DFT results

[PBEsol] TmVO4 in I41/a: lattice constant a = 4.985 Å, lattice constant c = 10.98 Å, density = 6.911 g/cm³, mean distance to the nearest neighbour = 1.824 Å, shortest distance between two atoms = 1.725 Å
[HSE06] Pt5NiCu4 in P4/mmm, (110) surface, 7.7 Å film (remark: doubtful): work function = 5.07 eV
[HSE06] ScPt2In, (110)-oriented slab, about 9 Å thick, with gallium in place of the outermost indium: work function = 4.11 eV
[optB86b-vdW] tetragonal RuRh2Al3 in #123, neutral B_i, supercell size: 24 atoms, reference: pure elements (remark: doubtful: it includes the strain energy of another functional's geometry): formation energy = 2.30 eV
[optB88-vdW] trigonal CsMnInCl6 in #149, (11-20)-oriented surface, film thickness 9.8 Å: net magnetic moment = 0.56 μB per atom
[r²SCAN+rVV10] LiO in Pnma, (001) surface, 15.4 Å film: surface energy = 1.19 J/m²
[HSEsol] orthorhombic Ti2RuCoSi2 in #31, (100)-oriented surface, film thickness 5.7 Å: density of states within about 0.2 eV of the Fermi level = 0.309 states/eV per atom
[HSE06] monoclinic Zn2SnSe2S2 in #3: volume = 24.2 Å³ per atom